Q: What does r2SCAN give for Ge2 K1 Pt4 (P42/mnm)?
A: The density is 12.96 g/cm³, the energy above competing phases is 16 meV/atom, the cohesive energy is 4.91 eV/atom and the states at Fermi level is 0.31 per eV per atom.

Q: What does r2SCAN give for C3 N4 Zr8 (C2/m)?
A: The energy of formation is -1.49 eV/atom.

Q: What does r2SCAN give for Pd6Ag3Te (P21/m)?
A: The volume is 16.4 Å³/atom.

Q: What does r2SCAN give for Ca2 O6 Ru1 Y1 (Pc)?
A: The density is 4.82 g/cm³, the energy above competing phases is 13 meV/atom and the cohesive energy is 5.89 eV/atom.

Q: What does r2SCAN give for Mg1 Rh2 S4 (Fd-3m)?
A: The density is 4.60 g/cm³, the energy above competing phases is 31 meV/atom and the cohesive energy is 4.37 eV/atom.

Task: estimate the r2SCAN+rVV10 result for a (11-2) slab of Cd2 Na13 (P-1).
Answer: surface energy 0.31 J/m2

Q: What does r2SCAN give for a (20-21) slab of Hf1 Sc1 (P-6m2)?
A: The surface energy is 1.64 J/m2.

Task: estimate the r2SCAN result for Zr2NiP (P21/m).
Answer: net moment 0.00 μB/atom

Q: What does r2SCAN give for Au1 Ca2 N1 (Cmcm)?
A: The depth of absorption at 30.4 nm by TDDFT is 13.9 nm, the depth of absorption at 58.4 nm by TDDFT is 17.0 nm, the reflectance at 30.4 nm by TDDFT is 2.26 % and the reflectance at 58.4 nm by TDDFT is 1.8 %.

Q: What does HSE06 give for Na4 O4 Si1 (P-1)?
A: The net moment is 0.00 μB/atom.

Task: estimate the PBEsol result for Al1 Ge3 Y2 (Pnma).
Answer: density 5.73 g/cm³, energy above competing phases 1 meV/atom and states at Fermi level 0.42 per eV per atom

Task: estimate the r2SCAN+rVV10 result for a (001) slab of K1 P1 Pb1 S4 (Pnma).
Answer: surface energy 0.30 J/m2